InGaZnO₄ with an amorphous structure, O atom (neighbours Ga at 2.04 Å (which has 5 O), In at 2.12 Å (6 O), In at 2.13 Å (5 O), In at 2.49 Å (5 O); 2.61 Å from the defect) at an O vacancy (charge +1; the missing O was bonded to 3 In and 1 Zn; nearest metals In at 2.1 Å, In at 2.3 Å, In at 2.4 Å, Zn at 2.4 Å and Zn at 3.0 Å) by LAK on r²SCAN geometries (remark: a learned potential made the glass; it may ionize in a larger cell; this form is never the stable one in HSE06) -> net s spin on the atom (in its PAW sphere) 0.010 electrons, net p spin on the atom (in its PAW sphere) 0.037 electrons